Task: estimate the DFT (r2SCAN) result for ScPd4Cu [C2/m].
Answer: 3d-projected local density of states at the Fermi level per eV per scandium atom 0.33, 4d-projected local density of states at the Fermi level per eV per palladium atom 0.21 and 3d-projected local density of states at the Fermi level per eV per copper atom 0.11

Q: What does DFT (r2SCAN) give for Pd$_{4}$LaTe$_{2}$ [P4$_{2}$/mnm]?
A: The 5d orbital population per La atom (occupied states) is 2.1, the centroid of the occupied La 5d PDOS (E$_{F}$ = 0) is -3.04 eV, the 4f orbital population per La atom (occupied states) is 0.2, the centroid of the occupied La 4f PDOS (E$_{F}$ = 0) is -1.66 eV, the 4d orbital population per Pd atom (occupied states) is 9.4 and the centroid of the occupied Pd 4d PDOS (E$_{F}$ = 0) is -2.65 eV.